Calculated properties

compound & symmetry & system & method & effective mass of electrons [m₀] \\
\hline
ordered In$_{0.75}$Al$_{0.25}$P & Amm2 & -1% uniaxial strain along [010] & DFT-PBE & 0.09 \\
In$_{3}$Ga$_{2}$AlN$_{6}$ & Cm & - & DFT-r2SCAN & 0.11 \\